Computed values

PBEsol+DMFT predicts that the W-Pd-Ni compound WPdNi4 [F-43m] has a maximum PM-phase persistent d-shell moment of 0.094 μB, a largest equal-time local magnetic moment of any d shell of 1.035 μB and a quasiparticle mass enhancement of 1.477.
PBEsol+DMFT predicts that NiAs-type NbS has a maximum PM-phase persistent d-shell moment of 0.134 μB, a largest equal-time local magnetic moment of any d shell of 1.694 μB and a quasiparticle mass enhancement of 1.125.
PBEsol+DMFT predicts that the Nb-Pt compound NbPt2 [Immm] has a maximum PM-phase persistent d-shell moment of 0.085 μB, a largest equal-time local magnetic moment of any d shell of 1.721 μB and a quasiparticle mass enhancement of 1.061.
PBEsol+DMFT gives the sodium yttrium ruthenium hydride NaYRuH6 [F-43m] (-2.4% (111) biaxial strain, out-of-plane dimension fixed) a maximum PM-phase persistent d-shell moment of 0.000 μB and a largest equal-time local magnetic moment of any d shell of 1.277 μB.
PBEsol+DMFT gives Ta5V [Cmmm] (+1.5% biaxial strain in the (010) plane) a maximum PM-phase persistent d-shell moment of 0.575 μB, a largest equal-time local magnetic moment of any d shell of 1.946 μB and a quasiparticle mass enhancement of 1.144.
PBEsol+DMFT predicts that the tin manganese sulfide SnMn2S6 [P-3m1] has a maximum PM-phase persistent d-shell moment of 3.253 μB and a largest equal-time local magnetic moment of any d shell of 3.474 μB.
PBEsol+DMFT gives Y2MnFe3Al4C2 [Fmmm] a maximum PM-phase persistent d-shell moment of 0.579 μB, a largest equal-time local magnetic moment of any d shell of 1.947 μB and a quasiparticle mass enhancement of 1.422.
PBEsol+DMFT predicts that Mn5Ga [Cmmm] has a maximum PM-phase persistent d-shell moment of 2.765 μB and a largest equal-time local magnetic moment of any d shell of 3.115 μB.
PBEsol+DMFT gives the Pt-Pd-Mn compound PtPd3Mn4 [I4/mmm] (-1.2% uniaxial strain parallel to [100]) a maximum PM-phase persistent d-shell moment of 3.955 μB and a largest equal-time local magnetic moment of any d shell of 4.045 μB.
PBEsol+DMFT gives the Ca-Rh-Sn compound CaRhSn5 [P4/mmm] a maximum PM-phase persistent d-shell moment of 0.017 μB, a largest equal-time local magnetic moment of any d shell of 1.131 μB and a quasiparticle mass enhancement of 1.021.
PBEsol+DMFT gives NiCN2 [R-3m] a maximum PM-phase persistent d-shell moment of 1.770 μB and a largest equal-time local magnetic moment of any d shell of 1.837 μB.
PBEsol+DMFT gives the Ti-Ag compound Ti2Ag [I4/mmm] a maximum PM-phase persistent d-shell moment of 0.113 μB, a largest equal-time local magnetic moment of any d shell of 1.680 μB and a quasiparticle mass enhancement of 1.176.
PBEsol+DMFT gives the Ta-Ti compound TaTi3 [I4/mmm] (using the TaAl3 cell parameters) a maximum PM-phase persistent d-shell moment of 0.199 μB, a largest equal-time local magnetic moment of any d shell of 1.653 μB and a quasiparticle mass enhancement of 1.177.
PBEsol+DMFT gives V2AsC [P63/mmc] a maximum PM-phase persistent d-shell moment of 0.127 μB, a largest equal-time local magnetic moment of any d shell of 1.786 μB and a quasiparticle mass enhancement of 1.210.
PBEsol+DMFT predicts that infinite-layer LaNiO2 ((100)-plane biaxial strain: -3%) has a maximum PM-phase persistent d-shell moment of 0.734 μB and a largest equal-time local magnetic moment of any d shell of 1.079 μB.
PBEsol+DMFT gives Ba2HfMnO6 [Fm-3m] (remark: not the ground state) a maximum PM-phase persistent d-shell moment of 2.978 μB and a largest equal-time local magnetic moment of any d shell of 3.180 μB.
PBEsol+DMFT predicts that Sc2HfZrTi4Sb4 [Amm2] has a maximum PM-phase persistent d-shell moment of 0.337 μB, a largest equal-time local magnetic moment of any d shell of 1.690 μB and a quasiparticle mass enhancement of 1.264.
PBEsol+DMFT gives CoPt2 [C2/m] a maximum PM-phase persistent d-shell moment of 1.302 μB, a largest equal-time local magnetic moment of any d shell of 1.807 μB and a quasiparticle mass enhancement of 2.340.
PBEsol+DMFT gives the Ca-Ni-Pd compound Ca2NiPd [Fm-3m] a maximum PM-phase persistent d-shell moment of 0.102 μB, a largest equal-time local magnetic moment of any d shell of 0.848 μB and a quasiparticle mass enhancement of 1.212.
PBEsol+DMFT gives the W-Rh compound WRh4 [I4/m] a maximum PM-phase persistent d-shell moment of 0.096 μB, a largest equal-time local magnetic moment of any d shell of 1.286 μB and a quasiparticle mass enhancement of 1.151.
PBEsol+DMFT gives the silver indium nickel antimonide AgIn2NiSb2 [F222] a maximum PM-phase persistent d-shell moment of 0.051 μB, a largest equal-time local magnetic moment of any d shell of 0.968 μB and a quasiparticle mass enhancement of 1.130.
PBEsol+DMFT predicts that the Ti-Mn-Fe compound Ti3Mn2Fe [P4/mmm] ((001)-plane biaxial strain: -1.5%) has a maximum PM-phase persistent d-shell moment of 0.386 μB, a largest equal-time local magnetic moment of any d shell of 1.918 μB and a quasiparticle mass enhancement of 1.350.
PBEsol+DMFT gives the ruthenium oxide Ru2O3 [R-3c] a maximum PM-phase persistent d-shell moment of 0.207 μB, a largest equal-time local magnetic moment of any d shell of 1.333 μB and a quasiparticle mass enhancement of 1.317.
PBEsol+DMFT gives CoSnCl5F [P1] (at 2 GPa) a maximum PM-phase persistent d-shell moment of 2.949 μB and a largest equal-time local magnetic moment of any d shell of 2.962 μB.